Calculated properties

* rhombohedral PbSn7Te8 (space group R3m): r2SCAN+rVV10 volumetric mass density 6.62 g/cm3, energy relative to competing phases 4 meV per atom, atomization energy per atom 3.27 eV atom⁻¹
* Mg3Ge2O5(OH)4 (space group P31m): r2SCAN+rVV10 G 27 GPa, Young's modulus of elasticity 72 GPa
* Ni2AlSn2 (space group P-3m1): GGA-PBEsol formation energy per atom -0.25 eV atom⁻¹
* monoclinic LaBi3S6 (space group P2_1/m): r2SCAN+rVV10 bulk modulus B0 47 GPa
* orthorhombic AuTaS3 (space group Cmcm): HSE computed direct band gap 0.59 eV
* hexagonal Ni2SbTe2 (space group P6_3/mmc): r²SCAN formation energy per atom -0.27 eV atom⁻¹
* orthorhombic indium bismuthide (InBi) (space group Cmcm): r2SCAN+rVV10 volumetric mass density 8.80 g/cm3, energy relative to competing phases 71 meV per atom, atomization energy per atom 2.56 eV atom⁻¹, Fermi-level density of states 0.47 per eV per atom
* orthorhombic Ni6Ag3Cd2In13(001) surface (space group Amm2): BEEF-vdW, on RPBE's structures energy of adsorption Ead of carbon at the BEEF-vdW level 3.80 eV, adsorption energy ΔE_ads of CH3 calculated with the BEEF-vdW functional 0.83 eV, BEEF-vdW adsorption energy of C relative to that of CH3 2.97 eV
* tetragonal ZnBe3Se4 (space group I-42m): r2SCAN+rVV10 volumetric mass density 4.63 g/cm3, energy relative to competing phases 14 meV per atom, atomization energy per atom 3.92 eV atom⁻¹
* tetragonal CoIr2Pt2Al4 (space group I4/mmm): r²SCAN (remark: the magnetic order is undecided) largest atomic magnetic moment 0.83 μB, magnetisation μ0M 0.06 T, magnitude of the spin polarisation P at the Fermi energy 4 %, energy of the lowest non-ferromagnetic order relative to the ferromagnetic state -1.4 meV per magnetic atom
* trigonal ordered Hf0.5Ti2.5C2N(01-14) surface (space group P3m1): r²SCAN (remark: on the first side of (01−14), N next to Hf, H to C) r2SCAN energy of NH3 fragments coadsorbed on neighboring sites -1.01 eV
* rhombohedral Rh4Ge3Sb6Se3 (space group R-3): r2SCAN+rVV10 G 53 GPa, Young's modulus of elasticity 135 GPa
* α-quartz-type gallium orthoarsenate: r²SCAN G 23 GPa, Young's modulus of elasticity 57 GPa
* orthorhombic ScSeCl (space group Pmmn): r2SCAN+D4 bulk modulus B0 29 GPa
* orthorhombic LiAl2O2N (space group Cmc2_1): r2SCAN+rVV10 mean atomic volume 10.1 Å³ per atom
* pyroxene CaNiGe2O6: r2SCAN+U G 55 GPa, Young's modulus of elasticity 143 GPa
* KSc2HfTaN5 (space group R3m), (0001) surface: r²SCAN surface formation energy 0.67 J m-2
* tetragonal TaCu4(231) surface (space group I4/m), slab: large: BEEF-vdW, on RPBE's structures energy of adsorption Ead of chlorine at the BEEF-vdW level -2.01 eV, adsorption energy ΔE_ads of OH calculated with the BEEF-vdW functional -1.66 eV, BEEF-vdW adsorption energy of Cl relative to that of OH -0.34 eV
* Re3Pd (space group P63/mmc), no spin: r²SCAN volumetric mass density 18.96 g/cm3, atomization energy per atom 6.74 eV atom⁻¹, Fermi-level density of states 0.347 per eV per atom
* hexagonal Ta4CN3(10-10) surface (space group P-6m2): r²SCAN surface formation energy 3.05 J m-2
* cubic barium metatantalate (BaTa2O6) (space group Fm-3m): HSE computed direct band gap 3.43 eV [experimental value: BaTa2O6 (tetragonal, P4/mbm): band gap = 3.8 eV]
* monoclinic NaCo7F16 (space group C2): r2SCAN+U volumetric mass density 4.39 g/cm3
* monoclinic CsSr7Cu4(AsO4)7(SO4) (space group Pm): r2SCAN+U formation energy per atom -2.06 eV atom⁻¹
* Ni9Pt (space group P4/m): r²SCAN surface energy of the most stable facet and termination 2.01 J m-2, work function of the most stable termination of the lowest-energy surface 4.90 eV, Pt fraction of the lowest-energy surface in top view 10 %